* Rh3InSnSe2 [R-3m], holes: HSE06 + spin-orbit coupling highest power factor over relaxation time (300 K) 2.8 ×10¹⁰ W/(m K² s), highest power factor over relaxation time (600 K) 9.4 ×10¹⁰ W/(m K² s), highest power factor over relaxation time (900 K) 15 ×10¹⁰ W/(m K² s)
* SrYCuSe3 [Cmcm], electrons as charge carriers: r2SCAN + spin-orbit coupling highest power factor over relaxation time (300 K) 4.0 ×10¹⁰ W/(m K² s), highest power factor over relaxation time (600 K) 11 ×10¹⁰ W/(m K² s), highest power factor over relaxation time (900 K) 20 ×10¹⁰ W/(m K² s)
* ZnGeAsP [Cc], electrons as charge carriers: r2SCAN + spin-orbit coupling highest power factor over relaxation time (300 K) 20 ×10¹⁰ W/(m K² s), highest power factor over relaxation time (600 K) 64 ×10¹⁰ W/(m K² s), highest power factor over relaxation time (900 K) 110 ×10¹⁰ W/(m K² s)
* Ag2GeTe3 [Cmc21], holes: r2SCAN + spin-orbit coupling (remark: The undoped crystal's own electrons and holes change the coefficient by 10 μV/K or more up to 10¹⁸ per cm³ at 300 K, up to 10¹⁹ at 600 K and up to 10²⁰ at 900 K, and the second set's often at heavier doping and lower temperature too. Those values, of which some even have their sign reversed, hang on the gap, and on giving electrons and holes the same relaxation time. r2SCAN usually makes a gap too narrow. HSE06 gives these bands a gap of 0.44 eV) highest power factor over relaxation time (300 K) 4.7 ×10¹⁰ W/(m K² s), highest power factor over relaxation time (600 K) 14 ×10¹⁰ W/(m K² s), highest power factor over relaxation time (900 K) 23 ×10¹⁰ W/(m K² s)
* Sr(ClO3)2 [Fdd2], electrons as charge carriers: HSE06 + spin-orbit coupling highest power factor over relaxation time (300 K) 9.9 ×10¹⁰ W/(m K² s), highest power factor over relaxation time (600 K) 17 ×10¹⁰ W/(m K² s), highest power factor over relaxation time (900 K) 18 ×10¹⁰ W/(m K² s)
* BaSrAuSb [F-43m], holes: r2SCAN + spin-orbit coupling (remark: The undoped crystal's own electrons and holes change the coefficient by 10 μV/K or more up to 10¹⁹ per cm³ at 900 K, and the second set's often at heavier doping and lower temperature too. Those values hang on the gap, and on giving electrons and holes the same relaxation time. r2SCAN usually makes a gap too narrow. HSE06 gives these bands a gap of 0.85 eV) highest power factor over relaxation time (with a coefficient of at least 100 microvolt per K, 300 K) 23 ×10¹⁰ W/(m K² s)
* BiInTe2 [R3m], holes: r2SCAN + spin-orbit coupling (remark: The undoped crystal's own electrons and holes change the coefficient by 10 μV/K or more up to 10²⁰ per cm³ at 300 K, up to 10²⁰ at 600 K and up to 10²⁰ at 900 K, and the second set's often at heavier doping and lower temperature too. Those values hang on the overlap, and on giving electrons and holes the same relaxation time. r2SCAN can close a real gap. HSE06 gives these bands no gap) highest power factor over relaxation time (300 K) 14 ×10¹⁰ W/(m K² s), highest power factor over relaxation time (600 K) 45 ×10¹⁰ W/(m K² s), highest power factor over relaxation time (900 K) 78 ×10¹⁰ W/(m K² s)
* Al2S3 [R-3c], electrons as charge carriers: r2SCAN + spin-orbit coupling highest power factor over relaxation time (with a coefficient of at least 100 microvolt per K, 600 K) 16 ×10¹⁰ W/(m K² s), highest power factor over relaxation time (with a coefficient of at least 100 microvolt per K, 900 K) 39 ×10¹⁰ W/(m K² s)